Q: What does r2SCAN+D3(BJ) give for a 2D sheet of AgCrO3F in C2/m (thickness of 2 layers)?
A: The me* is 2.74 m₀.

Q: What does PET-OMAD-S (machine-learned potential) give for a Sn dopant on a Ga site (next to 1 Ga and 3 Ir) in Sc3IrGa3 in C2/m (site fraction 1/18)?
A: The substitution energy is 0.3 eV.

Task: estimate the DFT (PBEsol) result for Au substituting for Pt (next to 4 Co, 4 Ni and 4 Pt) in CoPt2Ni2 in I4mm (1 in 10).
Answer: electronic density of states near the Fermi level (within about 0.4 eV) 1.346 states/eV per atom, electron spin polarization in an energy window around EF -46.57 %, total spin moment per cell 18.11 μ_B and largest local magnetic moment (spin contribution) 1.855 μ_B

Task: estimate the N12-SX result for the (110) surface of MgCuP in F-43m (4.1 Å film).
Answer: calculated direct band gap 1.249 eV

Q: What does DFT (PBEsol) give for a thin (100)-oriented layer of RuAl8 (thickness ≈ 13 Å, indexed as {110} in the underlying cubic cell, Ga substituted for the outermost Al)?
A: The vacuum work function is 4.2 eV.

Q: What does hybrid DFT (HSE06) give for the (110) surface of Ca5PdAg4 in P4/mmm (5.1 Å film)?
A: The electronic density of states near the Fermi level (within about 0.2 eV) is 0.438 states/eV per atom.

Task: estimate the DFT (r2SCAN) result for the (0001) surface of Nb4W3 in R-3m (19.4 Å film) (remark: doubtful).
Answer: electronic density of states near the Fermi level (within about 0.2 eV) 0.686 states/eV per atom

Task: estimate the DFT (r2SCAN) result for Ag6SnBi in P4/mmm.
Answer: electronic density of states near the Fermi level (within about 0.4 eV) 0.274 states/eV per atom

Q: What does MACE-MPA-0 (machine-learned potential) give for a Pd dopant on a Si site in chalcopyrite CdSiAs2 (site fraction 1/8)?
A: The substitution energy is 0.8 eV.

Q: What does MS2 give for the (100) surface of SbTeSe in C2/m (6.3 Å film) (remark: doubtful: it includes the strain energy of another functional's geometry)?
A: The γ_surf is 0.2 J/m².

Q: What does HSEsol give for BaSn2O3 in Cmcm?
A: The calculated Eg is 1.3 eV.

Q: What does mBEEF give for a P dopant on an O site (site 2 of 2) in Ba2Ir3O9 in I23 (site fraction 1/18)?
A: The electronic density of states near the Fermi level (within about 0.4 eV) is 0.471 states/eV per atom.